r2SCAN with semicore states run on amorphous InGaZnO₄ (a-InGaZnO₄), O atom (bonded to 3 In at 2.05 to 2.09 Å), defect-free, melt-quenched sample 2 (remark: such values missed their lab check; a learned potential made the glass) finished: ¹⁷O quadrupolar coupling constant C_Q = 4.95 MHz